{"compound": "short-circuited TiN(111)/Al0.67Sc0.33N(0001)/TiN(111) capacitor with a wurtzite film and Ti-terminated electrodes", "system": "8 cation planes thick, ordered alloy with zigzag chains of the rarer cation, rock-salt TiN strained to fit the film, single domain, with 1/3 O added for each outermost cation at its top interface, polarized toward the top interface, planes counted from the interface that the polarization points away from", "method": "r2SCAN+rVV10", "remark": "not checked against measurements; the electrode is strained by up to 5.6%", "out-of-plane polar cation–anion displacement in cation layer 7 [angstrom]": 0.52, "out-of-plane polar cation–anion displacement in cation layer 8 [angstrom]": 0.56}
{"compound": "(001)-oriented polar orthorhombic Hf0.5Zr0.5O2 (space group Pca2_1) between short-circuited (110)-oriented tungsten electrodes", "system": "8 cation planes thick, ordered alloy, bcc W strained to fit the film, abrupt single-domain model, polarization counted from cubic fluorite, with Mo in place of all the outermost cations and 1 O added for each outermost cation at its top interface, polarized away from the top interface, planes counted from the interface that the polarization points away from", "method": "r2SCAN+rVV10", "remark": "not checked against measurements", "out-of-plane polar cation–anion displacement in cation layer 7 [angstrom]": 0.29}
{"compound": "T-phase (P4mm) KNbO3 (001) layer between two grounded Au (001) contacts", "system": "film 16 cation planes thick, NbO2/KO terminations (bottom/top), fcc Au strained to the film, abrupt interfaces and a single domain, P pointing up, reached by spontaneous polarization reversal from down, plane 1 next to the bottom interface", "method": "r2SCAN+rVV10", "remark": "not checked against measurements", "out-of-plane polar cation–anion displacement in cation layer 7 [angstrom]": 0.20, "out-of-plane polar cation–anion displacement in cation layer 8 [angstrom]": 0.15, "out-of-plane polar cation–anion displacement in cation layer 9 [angstrom]": 0.20, "out-of-plane polar cation–anion displacement in cation layer 10 [angstrom]": 0.15, "out-of-plane polar cation–anion displacement in cation layer 11 [angstrom]": 0.20, "out-of-plane polar cation–anion displacement in cation layer 12 [angstrom]": 0.15}